Computed values

With CHGNet 0.3.0+D3(BJ) (machine-learned potential), we obtain for Li2TaPO6 (R3) a lowest zone-centre optic mode frequency (negative when imaginary) of 151.9 cm^-1.
Calculations on K1 Nb1 Se3 (R3m, no. 160) with PBE yield a lowest zone-centre optic mode frequency (negative when imaginary) of 41.42 cm^-1.